Simulation summary

- wurtzite-type GaN doped with beryllium on 2.08% of the cation sites and oxygen on 2.08% of the anion sites, 0 GPa, one Ga47BeN47O quasirandom supercell, spatially uniform +P to −P switching through P6_3/mmc: DFT-LDA (remark: not checked against measurements) ferroelectric switching barrier 473.6 meV per formula unit, relative energy of the reversed state (initial state = 0, dopants not redistributed) 0.0 meV per formula unit, spontaneous polarization P_s (half the switched charge along c) 136.2 μC/cm²
- amorphous indium gallium zinc oxide with an atomic ratio of In:Ga:Zn = 1:1:4, O atom (neighbours Ga at 1.87 Å (which has 4 O), Zn at 2.04 Å (4 O), In at 2.18 Å (5 O), Zn at 2.23 Å (5 O)), quenched sample no. 3, free of defects, convolved with a 1 eV broadening function, energies calibrated on the observed peak of ZnO: LAK with a full core hole on r2SCAN geometries (remark: such values missed their lab check; a learned potential made the glass) X-ray absorption onset E_onset at the O K edge (0.25 Mb criterion) 532.24 eV, absorption-weighted mean photon energy ⟨E⟩ at the O K edge from 528 to 548 eV 538.62 eV, X-ray absorption peak energy E_p (O K edge, 1st of 4 peaks) 534.4 eV, energy position of oxygen K-edge XANES peak 2 of 4 536.2 eV, E_peak (O K-edge absorption, peak 3 of 4) 541.5 eV, energy position of peak 4 of 4 in the O K-edge X-ray absorption near-edge structure 545.2 eV
- β-Ga2O3 (C2/m), interstitial Br, in the lowest form on its migration path: HSE (remark: not checked against measurements) minimum eigenvalue of the elastic dipole tensor P(q = +1), electron chemical potential at the VBM (positive for a defect that expands the host) 19.8 eV, P_2 (principal elastic dipole components ordered P_1 ≤ P_2 ≤ P_3, positive = expansive), q = +1, E_F = E_VBM 21.6 eV, largest principal value of the elastic dipole tensor in charge state +1 with the Fermi level at the VBM (positive for lattice expansion) 41.6 eV
- gaseous In(OiPr)⁺, doublet, cation of: isopropoxoindium: ωB97X-D3(BJ) stockholder (Hirshfeld) charge on In 0.73 e, Hirshfeld partial charge of the isopropoxo ligand 0.27 e, In Hirshfeld spin population 0.01, Hirshfeld ρ_spin(OiPr) 0.99
- gas-phase addition of CH3OH to RuOF4 to form Ru(CH3O)(OH)F4: ωB97X-D3(BJ) Hirshfeld atomic charge on ruthenium in reactant 1 1.00 e, second reactant's reacting H–O bond length 0.96 angstrom, Mayer bond order in reactant 2 of the H–O bond involved in the reaction 0.98
- clean molybdenum (110) surface, reaction Mo-[C5H13O2Si]* + MoO2Cl2 → Mo-MoOCl2(O[C5H13O2Si])* at a full inhibitor layer of trimethoxy(propyl)silane (bound by Si(nPr)(OMe)3 → SiC5H13O2* + CH2O* + ½ H2; 2.0 per nm²), slab cell with a surface area of 1.54 nm²: r2SCAN+rVV10 (remark: not checked against measurements; the top may be a constrained point on the way into the layer) ΔE_TS (vs. separated reactants) -0.77 eV
- the reaction CCH2CHCCCH2CHC* → CCHCH2CCCHCHC* + H* on Ir(111): rev-vdW-DF2 (remark: this method missed its lab check) transition-state energy relative to the adsorbed reactant 0.94 eV
- amorphous In-Ga-Zn oxide (In:Ga:Zn = 5:1:6), nearest metal to an H on metal at an O vacancy holding one H (charge +1): HSE06 ΔSCF on r2SCAN geometries (remark: not checked against measurements; a learned potential made the glass; some sites include a lasting rearrangement of the glass) 1-sigma scatter of the Zn 2p core-electron binding energy shift (ΔCEBE) across 4 sites where the atom concerned is zinc 0.14 eV
- Be-doped wurtzite ZnO with Be on 16.7% of cation sites, fully relaxed, single Zn40Be8O48 SQS: GGA-PBEsol (remark: not checked against measurements) ε_11^S (static, ⊥ c) 9.41, static dielectric constant parallel to c at constant strain, ε_∥^S 10.32
- a-Al2O3 with an OH site density of 7.2 sites/nm², reaction O-H* + MoO2Cl2 → O-MoO2Cl* + HCl at a full inhibitor layer of pyrrole (bound by pyrrole + OH* → C4H4N* + H2O; 2.7 per nm²), 1.11 nm² slab cell, gas phase at 10 Pa: transition-state theory on optB88-vdW//r2SCAN+rVV10 (remark: not checked against measurements; one patch of a glass that a learned potential made; the slab has a lower form; with estimated vibrations) Arrhenius activation energy referenced to the adsorbed state at 400 °C 1.20 eV, lg(k/s⁻¹) for the reaction starting from the adsorbed state, 400 °C 4.3, log10(k_−1/s⁻¹) for the reverse step at 400 °C 9.9, decadic logarithm of the rate constant for release of the gaseous product from the surface in s⁻¹ at 400 °C 13.1, base-10 logarithm of the reactive sticking coefficient, 400 °C -4.7
- monolayer MoS2, after adsorbing 11.5 O per nm², 1.40 nm² cell: rev-vdW-DF2//r2SCAN+rVV10 (remark: a rebuilt layer, which a real surface needn't reach) shift of the vacuum level from the unmodified surface, relative to the potential deep in the slab 1.17 eV
- reaction Ru(C2H5)Cp(CO)2* + O* → Ru(C2H5)(CO)2* + cyclo[CH(O)CHCHCHCH]* on Ru(10-15): r2SCAN+rVV10//rev-vdW-DF2 (remark: the same calculation in rev-vdW-DF2 missed its lab check; the saddle is only one stage's, and another may be higher; DFT didn't follow the whole path; the saddle is mainly another motion than the bond's breaking) activation energy E_a (reference: reactants adsorbed separately) 1.85 eV
- Zn/Nb co-doped rocksalt GaN with 25% Zn and 12.5% Nb on the cation sites, fully relaxed, single Ga30Zn12Nb6N48 SQS: r2SCAN+rVV10 cell volume divided by the number of cation sites 19.63 Å^3
- am-InGaZnO4, Zn atom (bonded to 5 O; to 4 O without the defect; 3.82 Å from the defect) at interstitial H (charge -1; as H on metal; nearest metals Zn at 1.8 Å, In at 1.8 Å, In at 2.6 Å, In at 3.2 Å and Ga at 3.3 Å): r²SCAN (remark: not checked against measurements; a learned potential made the glass; usually not the lowest form at this charge; includes a lasting rearrangement of the glass; without the cell's charged background, about 0.2 eV higher per unit of positive charge; with the core hole its sign may differ) Zn 1s BE shift (initial state only) vs. mean Zn BE of the defect-free film 0.03 eV, defect-induced initial-state shift in the Zn 1s binding energy of the same atom -0.43 eV
- clean copper (111) surface, reaction Ru(EtCp)2 → C14H17Ru* + H* (by C-H scission; Ru(EtCp)2 = bis(ethylcyclopentadienyl)ruthenium) at a full inhibitor layer of CF3COOH (bound by CF3COOH → C2O2F3* + ½ H2; 6.1 per nm²), less one molecule per cell,, 1.48 nm² slab cell, gas phase at 10 Pa: transition-state theory on rev-vdW-DF2//r2SCAN+rVV10 (remark: not checked against measurements; the adsorbed precursor is ionized, so this holds only at about one per cell; with estimated vibrations) Arrhenius activation energy referenced to the adsorbed state at 250 °C 1.45 eV, lg(k/s⁻¹) for the reaction starting from the adsorbed state, 250 °C -0.1
- monoclinic HfO2 (P21/c), Co on Hf's site, charge +2, spin 3/2, about C1 symmetry, nucleus: Co with 6 O at 1.84 to 1.97 Å, part of the defect and with the most spin: HSE (remark: a lower, rearranged state exists; the ground state is unsure) Voronoi spin population of the atom 1.090 electrons, s-orbital spin population in the atom's PAW sphere 0.003 electrons, p-projected spin magnetization within the atom's PAW sphere 0.008 electrons, d-orbital spin population in the atom's PAW sphere 1.067 electrons
- fragmentation of an isolated ZrCl2(NH2)2 molecule into ZrCl2(NH2)⁻ and NH2 upon electron attachment: ωB97M-V//ωB97X-D3(BJ) (remark: not checked against measurements) thermochemical reaction threshold ΔE(0 K) 3.30 eV
- gaseous MoCl3(NH2)⁺, cation of: amidotrichloromolybdenum: ωB97M-V//ωB97X-D3(BJ) ground-state multiplicity 2
- SiGe (F-43m) with P on 3.12% of the Ge sites (7.3×10²⁰ cm⁻³), ordered alloy, periodic array of neutral dopants, at the undoped r2SCAN lattice, no spin-orbit coupling: HSE06 on r2SCAN geometries (remark: not checked against measurements) doped-to-undoped band velocity ratio at the Fermi surface, corrected for supercell band folding 0.97, unfolded spectral weight at the Fermi level 89 %, P-derived fraction of the band at the Fermi level E_F 5.2 %, band weight on replaced host atom (undoped, at FS) 1.7 %
- one Zn atom on substrate-free monolayer 1H-MoSe2 with one vacant Mo site: rev-vdW-DF2 on r2SCAN+rVV10 geometries (remark: the same calculation in r2SCAN+rVV10 missed its lab check) depth of the deepest binding site below the free-atom energy (positive if bound) 2.43 eV, transition-state energy for penetration relative to the free atom -2.43 eV, energy change from an adatom on the pristine sheet to the most stable site -2.29 eV, ΔE_TS for passing through the sheet (ref. adatom on pristine sheet) -2.28 eV
- (111)-oriented TiN with O on every N site of the next growth layer and H attached to one of every three such O atoms, Cl atom (bonded to Ti of the surface) of adsorbed atomic Cl, surface concentration Γ = 1.08 nm⁻²: r2SCAN ΔSCF on r2SCAN+rVV10 geometries (remark: not checked against measurements; an idealized termination; a bond of the surface opens) Cl 2p3/2 initial-state shift vs. H-bound Cl in HCl(g), adsorbate-free surface work function added -0.98 eV
- adsorbed CH3N(CH3)CHCH(CH3)O on Ni/Si-terminated NiSi(111): rev-vdW-DF2 net Bader charge of the adsorbate -1.45 e, work function shift on adsorption at 1 adsorbate per 1.16 nm² -1.13 eV, top harmonic vibrational frequency of the adsorbed species 3042 1/cm
- amorphous indium-zinc oxide (1:2 In:Zn), Zn atom (bonded to 5 O; 2.75 Å from the defect) at interstitial H (charge -1; as H on metal; nearest metals Zn at 1.7 Å, Zn at 1.7 Å, Zn at 1.8 Å, Zn at 2.8 Å and In at 3.2 Å): r²SCAN (remark: such values missed their lab check; a learned potential made the glass; it may ionize in a larger cell; usually not the lowest form at this charge) electric quadrupole interaction constant C_Q(⁶⁷Zn) -14.6 MHz, electric field gradient asymmetry parameter 0.40
- diamond cubic Si (Fd-3m), Sn on Si's site next to a vacancy of Si, charge -1, spin 1/2, about C2h symmetry, nucleus: Si with 4 Si at 2.36 to 2.38 Å, 6.69 Å from the atom with the most spin, mean of 2 alike: HSE (remark: sensitive to the k-mesh) Voronoi spin population of the atom -0.005 electrons, s-orbital spin population in the atom's PAW sphere -0.001 electrons, p-projected spin magnetization within the atom's PAW sphere -0.002 electrons